Calculated properties

| formula | case | method | remark | E_B(Mo 3d5/2) (E_F = 0, calibrated to one experimental line) [eV] | Mo 3d5/2 BE shift from the substrate signal [eV] | Mo 3d5/2 core-level shift excluding final-state screening, relative to the same line of the substrate [eV] | final-state contribution to the Mo 3d5/2 core-level shift relative to the substrate peak [eV] |
|---|---|---|---|---|---|---|---|
| bare Mo(110) surface | surface Mo atom (bonded to 10 Mo, and to C of the adsorbate; level with the adsorbate-free surface's top heavy atom; one of 2 alike) beside intact adsorbed RuCp2, areal coverage of 0.89 per square nanometer | r²SCAN ΔSCF on r²SCAN+rVV10 geometries | its lab check passed, but had no case like this; partly dissociated, with a bond stretched by over 18% | 227.73 | -0.17 | -0.05 | -0.12 |